Calculated properties

At the PBEsol ΔSCF on r2SCAN+rVV10 geometries level, an O atom (bonded to C, and to Al of the surface; O-C 1.21 Å, O-surface Al 1.87 Å; one of 2 alike) of intact adsorbed Mo(CO)6 on AlN(10-10) (clean surface) (coverage 1.08 per nm²) (remark: its lab check passed, but had no case like this; a bond of the surface opens) shows a binding energy Eb of the oxygen 1s level with respect to the vacuum level of the surface without adsorbates (calibrated to one measured line) of 538.06 eV.
At the r2SCAN+rVV10 level, a C atom (bonded to H and 2 C, and to 2 Mo of the surface) of intact adsorbed Mo(C6H6)2 on pristine Mo(110) (coverage 0.89 per nm²) (remark: partly dissociated, with a bond stretched by over 18%) shows a C–H bond length of 1.12 Å, a length of the shortest carbon–carbon bond of 1.49 Å, a largest bonded C–C distance of 1.50 Å, a minimum C–Mo bond distance to the substrate of 2.40 Å, a maximum C–Mo bond distance to the substrate of 2.46 Å and a vertical position with respect to the top non-H surface atom prior to adsorption of 1.8 Å.
At the HSE06 hybrid DFT level, the C-C pair (C_N–C_N) in h-BN (P63/mmc, #194) (at the measured lattice, charge +1, spin 1/2, about C2v symmetry, nucleus: B with 1 N at 1.42 Å and 2 C at 1.51 Å, 1.51 Å from the atom with the most spin) shows an e²qQ/h for ¹¹B of 4.23 MHz, a ηQ of 0.14, a net spin within the atom's Voronoi cell of 0.064 electrons, a s-orbital spin population in the atom's PAW sphere of -0.002 electrons and a p-orbital spin population in the atom's PAW sphere of 0.019 electrons.
At the HSE06 (partly with r2SCAN force constants) + T-matrix and Boltzmann transport level, La substituting for In (La_In) in wurtzite InN (neutral, averaged over directions) (remark: the same calculation in r2SCAN missed its lab check) shows a lattice thermal conductivity (LTC) with 1 × 10^17 defects/cm^3 at room temperature of 132 W/m-K, a lattice thermal conductivity (LTC) with 1 × 10^18 defects/cm^3 at room temperature of 131 W/m-K, a phononic thermal conductivity at room temperature with 1 × 10¹⁹ defects per cubic centimetre of 119 W/m-K, a phonon thermal conductivity at room temperature and a defect density of 1 × 10²⁰ cm⁻³ of 76.7 W/m-K and a lattice thermal conductivity κL (300 K, 1e21 defects/cm³) of 27.1 W/m-K.
At the HSE06 hybrid DFT level, the Al-Al pair (Al_Hf–Al_Hf) in monoclinic HfO2 (net spin 1 μB at charge +1 and 0 μB at charge 0) (remark: the same atoms are lower as another defect; such barriers missed their lab check, and real ones can be far lower) shows a classical electron trapping barrier from configuration-coordinate potential energy curves, defect charge +1 before capture of 2.06 eV.
According to r2SCAN meta-GGA, a substitutional Be atom (Be_W) in W (Im-3m, #229) (remark: not checked against measurements) has a heat of solution of Be from bulk beryllium of 1.13 eV.
According to rev-vdW-DF2, the band of the antisymmetric deformation of CH3 bonded to Si (6 modes per cell) at the reacting site after the step SiHMe3 → SiMe3* + H* on bare Ir(111) (1.0 nm² cell) (remark: not checked against measurements; the product may have lower forms) has a surface-normal component of the infrared intensity per cell of 2.8 km/mol.
According to binary-encounter-Bethe (BEB) theory on G0W0 levels//ωB97X-D3(BJ), gaseous La(NMe2)3 (name: tris(dimethylamido)lanthanum) (remark: not checked against measurements) has an electron-impact total ionization cross section (TICS) at 8 eV of 0.295 Å², an electron-impact total ionization cross section (TICS) at 10 eV of 1.75 Å², an electron-impact total ionization cross section (TICS) at 12 eV of 3.67 Å², an electron-impact total ionization cross section (TICS) at 15 eV of 7.13 Å², an electron-impact total ionization cross section (TICS) at 20 eV of 14.4 Å² and an electron-impact total ionization cross section (TICS) at 30 eV of 24.4 Å².